Calculations on an O atom (bonded to 2 Si at 1.60 to 1.69 Å with an angle of 115°; 2.3 Å from the defect's centre; 2.8 Å into the amorphous SiO2 from the interface at the Si face (0001) of 4H-SiC) at interstitial H (charge -1; 3.1 Å into the amorphous SiO2 from the interface at the Si face (0001) of 4H-SiC) in a stack of nitrided SiO2 on the 4H-SiC{0001} faces with r2SCAN ΔSCF on HSE06 geometries (remark: atoms' shifts narrowly missed their lab check; one small model of the interface) yield an O 1s binding energy shift relative to the average inside the defect-free amorphous SiO2 of -2.17 eV.